HSE06 (partly with r²SCAN force constants) + T-matrix and Boltzmann transport predicts that Ni_i in baddeleyite-type HfO2 (charge +2, no free-carrier scattering, 1e20 defects/cm³, averaged over directions) (remark: the same calculation in r2SCAN missed its lab check on dopants that give free carriers; the defect's scattering is probably a little low; the host's anharmonic force constants fit less well than usual) has a lattice thermal conductivity at 300 K with a boundary scattering length of 20 nm of 4.77 W m⁻¹ K⁻¹, a lattice thermal conductivity at 300 K with a boundary scattering length of 100 nm of 7.27 W m⁻¹ K⁻¹ and a lattice thermal conductivity at 300 K with a boundary scattering length of 1000 nm of 10.1 W m⁻¹ K⁻¹.
harmonic transition-state theory on optB88-vdW//rev-vdW-DF2 predicts that the reaction Ru(cymene)* + O* → Ru* + cyclo[C(CH(CH3)2)CHCHC(CH3)(O)CHCH]* on Ru(10-11) (cymene: p-cymene) (remark: the same calculation in rev-vdW-DF2 missed its lab check on barriers; the saddle is only one stage's, and another may be higher; DFT didn't follow the whole path) has a lg(k_f/s⁻¹) at 200 °C, site-normalised, unit coverages of -14.1, a lg(k_f/s⁻¹) at 300 °C, site-normalised, unit coverages of -9.6, a lg(k_f/s⁻¹) at 400 °C, site-normalised, unit coverages of -6.5 and a log10 of the site-normalized backward rate constant in s⁻¹ at unit coverages, 300 °C of -0.5.